HSE run on wurtzite gallium nitride, zinc at the gallium position adjacent to aluminum at the gallium position finished: Eb (isolated defects minus complex) for (Al_Ga-Zn_Ga)^0 from Al_Ga^0 + Zn_Ga^0 = 0.01 eV, Eb (isolated defects minus complex) for (Al_Ga-Zn_Ga)^1- from Al_Ga^0 + Zn_Ga^1- = 0.03 eV
r²SCAN with HSE06 band edges run on 4H-zinc sulfide, copper at the zinc position, 2b site (1/3, 2/3, 0.25) (remark: further charges may be stable) finished: emission linewidth at 300 K for electron capture by the 0 charge state = 0.27 eV
r²SCAN run on HfSiO4 (I41/amd), neutral O vacancy, O-rich finished: formation enthalpy = 6.2 eV
HSE run on Sr3Ge2B6O16 (P-1), N on O's site, site 2i at 0.29 0.96 0.69 finished: trap level Et − Ev (1+/0) = 1.38 eV, trap depth Ec − Et (1+/0) = 5.23 eV, trap level Et − Ev (0/1−) = 2.39 eV, trap depth Ec − Et (0/1−) = 4.21 eV
r²SCAN+rVV10 with HSE06 band edges run on trigonal AgInP2Se6 (P-31c), chlorine at the selenium position, in the growth limit that most favours this defect finished: energy of defect formation with the Fermi level at the gap centre = 0.96 eV
r²SCAN run on fct iron platinum, (100)-oriented surface, terminated by a half-occupied layer of Fe over Pt finished: perpendicular relaxation of the outermost iron atoms away from the slab's central plane = -0.25 Å
r²SCAN run on rhombohedral Al4C5Zr2 (R-3m), paired Al-on-Zr and Zr-on-Al antisites, charge: 0 finished: ΔE for site exchange of a nearby atom pair = 3.06 eV
r²SCAN+rVV10 run on monoclinic Bi2In5Te (Cm), (010)-oriented surface, terminated by In3Te over In2Bi2 finished: WF = 4.0 eV